formula & space group & functional & result \\
\hline
tetragonal Ca4ScSe5 & I4/mmm, no. 139 & r²SCAN+rVV10 & Vzz at the Sc nucleus -1.98 ×10²¹ V/m²; quadrupole asymmetry parameter for scandium 0.00; magnitude of e²qQ/h at the Sc site 10.5 MHz; maximum scandium nuclear quadrupole resonance (NQR) frequency 2.25 MHz \\
tetragonal LaHfGe & I4/mmm, no. 139 & r2SCAN & Vzz at the La nucleus -0.85 ×10²¹ V/m²; quadrupole asymmetry parameter for lanthanum 0.00; magnitude of e²qQ/h at the La site 4.23 MHz; maximum lanthanum nuclear quadrupole resonance (NQR) frequency 0.906 MHz; Vzz at the Hf nucleus 5.50 ×10²¹ V/m²; quadrupole asymmetry parameter for hafnium 0.48 \\
hexagonal Zr3Ni2RuGa3 & P-62m, no. 189 & r2SCAN & Vzz at the Zr nucleus 1.41 ×10²¹ V/m²; quadrupole asymmetry parameter for zirconium 0.46; magnitude of e²qQ/h at the Zr site 6.01 MHz; maximum zirconium nuclear quadrupole resonance (NQR) frequency 1.74 MHz; Vzz at the Ni nucleus 5.95 ×10²¹ V/m²; quadrupole asymmetry parameter for nickel 0.00 \\
hexagonal Dy3FeGaSe7 & P6_3, no. 173 & r2SCAN & Vzz at the Fe nucleus 15.6 ×10²¹ V/m²; quadrupole asymmetry parameter for iron 0.10; Vzz at the Ga nucleus 0.49 ×10²¹ V/m²; quadrupole asymmetry parameter for gallium 0.29; magnitude of e²qQ/h at the Ga site 2.01 MHz; maximum gallium nuclear quadrupole resonance (NQR) frequency 1.02 MHz \\